Computed values

With r²SCAN+rVV10//rev-vdW-DF2, we obtain for the surface reaction CH3I* → CH3* + I* on the Si-terminated PtSi(011) surface (axes b < a < c) (remark: not checked against measurements) a reaction energy (each species adsorbed separately) of -2.60 eV.

With RPBE//rev-vdW-DF2, we obtain for Ti(HI)(NH)I3* → Ti(NH)I3* + HI* on N/Ti-terminated TiN(100) (remark: this method puts whole depositions too far uphill) a reaction energy (each species adsorbed separately) of -0.04 eV.

Calculations on the reaction HfCp(OMe)3 → Hf(C5H5)(OMe)2* + OMe* (HfCp(OMe)3 = (cyclopentadienyl)trimethoxohafnium) on bare Mo(110) (1.12 nm² cell) with rev-vdW-DF2//r²SCAN+rVV10 (remark: not checked against measurements) yield a reaction energy (from the separated reactants to the adsorbed products, with the surface annealed) of -3.09 eV.

Calculations on cleavage of hydrogen from surface-bound SiHN(CH3)2, with SiN(CH3)2 and H both staying adsorbed, on Mo3Si(110) terminated by silicon with rev-vdW-DF2 (remark: not checked against measurements) yield a reaction energy (each species adsorbed separately) of 0.27 eV.

With r²SCAN+rVV10, we obtain for the reaction PH2* → PH* + H* (decomposition of an adsorbed fragment; the group's H moves to a surface Ge atom that is two bonds from its site, and its P atom bonds to a surface Ge atom that is two bonds from its site) at the two atoms of one dimer (Ge-PH2 and Ge-H) on otherwise clean Ge(001)-2×1 with its in-plane lattice constant strained by −1.5% (2.48 nm² cell) (remark: not checked against measurements) a reaction energy (to the product, at the best site found) of 0.01 eV.

With optB88-vdW//r²SCAN+rVV10, we obtain for the reaction Ru(EtCp)(dmpd) → C14H19Ru* + H* (by C-H scission; Ru(EtCp)(dmpd) = (2,4-dimethylpentadienyl)(ethylcyclopentadienyl)ruthenium) at a full inhibitor layer of bis(dimethylamino)dimethylsilane (bound by SiMe2(NMe2)2 → SiC6H17N2* + ½ H2; 1.9 per nm²) on bare (0001) face of ruthenium (1.57 nm² cell) (remark: not checked against measurements; the inhibitors move aside, over an unknown barrier) a reaction energy (from the separated reactants to the adsorbed products) of -0.42 eV.

With rev-vdW-DF2, we obtain for the surface reaction CH2CHCHCH2O(ads) + O(ads) → CH2CHCHCHO(ads) + OH(ads) on Rh(111) (remark: not checked against measurements) a reaction energy (each species adsorbed separately) of -0.27 eV.

Calculations on the reaction Si-O + H2 → Si-H + H-O of one molecule with one Si-O bond in porous organosilicate glass (SiCOH) with a CH3:Si ratio of 2:3 (Si27C18O45H54 model) (at one 1.63 Å bond picked as typical, with the attacked Si bonded to 3 O and 1 C, and the leaving O to 2 Si at an angle of 133° to the bond) with rev-vdW-DF2 on r²SCAN+rVV10 geometries (remark: the same calculation in r2SCAN+rVV10 missed its lab check on reaction energies; the glass is a bond-switching model) yield a reaction energy (from the free gas and the empty glass, negative if favourable) of 1.23 eV.

Calculations on the reaction OH* + ethanedithiol → C2H5S2* + H2O (ethanedithiol = 1,2-ethanedithiol) on methylated amorphous SiO2 (a model of SiOCH), with 2.8 Si-CH3 and 1.4 OH per nm² (1.45 nm² cell) with rev-vdW-DF2//r²SCAN+rVV10 (remark: not checked against measurements; one patch of a glass that a learned potential made; the slab may have a lower form) yield a reaction energy (from the separated reactants to the adsorbed products) of 0.02 eV, a reaction energy (from the separated reactants to the separated products) of 0.23 eV and a desorption energy of the gaseous product of 0.21 eV.

Calculations on the reaction O-H* + Hf(NMe2)4 → O-Hf(NMe2)3* + HNMe2 (Hf(NMe2)4 = tetrakis(dimethylamido)hafnium) on monoclinic ZrO2(-111), hydroxylated (4.5 bridging OH per nm²) (1.33 nm² cell) with HSE06-D3(BJ)//r²SCAN+rVV10 (remark: not checked against measurements) yield a reaction energy (from the separated reactants to the separated products) of -3.54 eV.

With ωB97M-V//r²SCAN+rVV10, we obtain for the reaction N-H* + HfCp(NMe2)3 → N-Hf(C5H5)(NMe2)2* + HNMe2 (HfCp(NMe2)3 = (cyclopentadienyl)tris(dimethylamido)hafnium) at a full inhibitor layer of acetylacetone (enol) (bound by Hacac + NH2* → C5H7O2* + NH3; 3.4 per nm²), less one molecule per cell, on amorphous Si3N4 with 4.3×10¹⁴ cm⁻² NH2 and 4.3×10¹⁴ cm⁻² NH (1.16 nm² cell) (remark: not checked against measurements; its edge-sharing tetrahedra may be unusually reactive; one patch of a glass that a learned potential made; the slab has a lower form) a reaction energy (from the separated reactants to the separated products) of 0.37 eV.

Calculations on the reaction SiH4(g) → SiH3* + H* (dissociative adsorption; SiH3 goes to the Ge atom and H to the Si atom) at neighbouring atoms of two dimers in one row (bare Si and bare Ge) on clean Si(001)-2×1 (2.36 nm² cell) with rev-vdW-DF2//r²SCAN+rVV10 (remark: not checked against measurements; a state with two lone dangling bonds may have a lower, spin-polarized form) yield a reaction energy (from the separated reactants to the product) of -1.35 eV.